We ran BLYP on CsRbK2Nb4O12 [#139] (remark: doubtful: it includes the strain energy of another functional's geometry) and found that its enthalpy of mixing ΔH_mix from the P4/mmm end members RbKNb2O6 and CsKNb2O6 is 0.907 meV atom⁻¹.